| crystal | case | functional | remark | lowest principal value of the elastic dipole (positive if it expands the crystal) [eV] | middle principal value of the elastic dipole (positive if it expands the crystal) [eV] | highest principal value of the elastic dipole (positive if it expands the crystal) [eV] |
|---|---|---|---|---|---|---|
| body-centered cubic tungsten | interstitial He (Heᵢ), in the lowest-energy configuration along its migration path | DFT (r2SCAN) | the same calculation in PBEsol missed its lab check | 10.7 | 10.8 | 10.8 |